r2SCAN+rVV10 run on Mo2TeSe3 in P3m1, no. 156 finished: mass density = 7.06 g/cm^3, formation energy with respect to competing phases = 21 meV per atom, E_coh = 4.39 eV atom⁻¹